Calculated properties

DFT-r2SCAN run on CuTi₂S₄ [R-3m] finished: spectral reflectance R(λ) at 450 nm = 35 %, spectral reflectance R(λ) at 550 nm = 39 %, spectral reflectance R(λ) at 633 nm = 39 %, spectral reflectance R(λ) at 650 nm = 39 %
DFT-r2SCAN run on BaCu₂BSe₄ [I-42m] finished: Re εr at 633 nm wavelength = 4.5, imaginary part of the relative permittivity at 633 nm = 1.2
r²SCAN+rVV10 run on C22H32N2NiO10 [P1] finished: density-of-states mass of conduction electrons = 8.6 m0, electron effective density of states (Nc) at room temperature = 6.3e+20 per cm³, energy of the next same-spin conduction band above the lowest conduction band = 0.24 eV, separation between Ec↑ and Ec↓ = 0.88 eV, mh = 21 m0, DOS effective mass m*_DOS (holes) = 5.9 m0
r²SCAN+U run on CrVCl₄ [C2/c] finished: electron effective mass = 2.80 m0
DFT-r2SCAN run on La₄AlSi [R3m] finished: net spin moment = 0.00 Bohr magnetons per atom
DFT-r2SCAN run on Rb₂KMnH₆ [Fm-3m] finished: density-of-states mass of conduction electrons = 0.96 m0, electron effective density of states (Nc) at room temperature = 2.3e+19 per cm³, energy of the next same-spin conduction band above the lowest conduction band = 0.51 eV, separation between Ec↑ and Ec↓ = 0.16 eV, mh = 17 m0, DOS effective mass m*_DOS (holes) = 16 m0
DFT-r2SCAN run on ZrTiSn [P4/nmm] finished: net spin moment = 0.35 Bohr magnetons per atom
r²SCAN+U shifted to the HSE06 gap run on Ba₂NiUO₆ [Fm-3m] finished: optical absorption edge at 10 μm⁻¹ (direct transitions only) = 4.72 eV, α at 589 nm (direct transitions only) = 0.00 per μm, limiting efficiency of a 0.5-micrometre-thick solar cell based on the direct absorption spectrum = 0.0 %
DFT-r2SCAN run on Co4ZnSi3 [R3] finished: average volume per atom = 11.0 Å^3/atom
r²SCAN+rVV10 run on CsSb₂Se₄ [P-1] finished: ΔE_hull = 0.0 meV/atom, cohesive energy = 3.07 eV atom⁻¹, ρ_calc = 5.29 g/cm^3, formation enthalpy with spin-orbit coupling = -0.609 eV atom⁻¹
DFT-r2SCAN run on TiRuRhGa [F-43m] finished: bulk modulus K = 230 GPa
DFT-r2SCAN run on La5Mg2Ru3 [I213] finished: La 5d orbital occupancy per atom = 2.3, barycentre of the filled part of the La 5d band referenced to the Fermi energy = -1.76 eV, La 4f orbital occupancy per atom = 0.2, barycentre of the filled part of the La 4f band referenced to the Fermi energy = -1.39 eV, Ru 4d orbital occupancy per atom = 7.6, barycentre of the filled part of the Ru 4d band referenced to the Fermi energy = -1.73 eV
DFT-r2SCAN run on CaPt₄Si₁₂ [Im-3] finished: ε2^inter(3 eV) = 13, ε2^inter(5 eV) = 8.6
DFT-r2SCAN run on CoIrPt [I4mm] finished: D(EF) = 1.10 per eV per atom
DFT-r2SCAN run on gadolinium oxide (Gd₂O₃) [R-3c] finished: ΔE_hull = 49 meV/atom, cohesive energy = 6.99 eV atom⁻¹, ρ_calc = 7.87 g/cm^3; vs experiment: Gd2O3 (Ia-3): density = 7630 kg/m³
DFT-r2SCAN run on Lu₃Ir₃Ga₈ [Immm] finished: Ga 4s orbital occupancy per atom = 1.0, barycentre of the filled part of the Ga 4s band referenced to the Fermi energy = -7.22 eV, Ga 4p orbital occupancy per atom = 2.2, barycentre of the filled part of the Ga 4p band referenced to the Fermi energy = -3.73 eV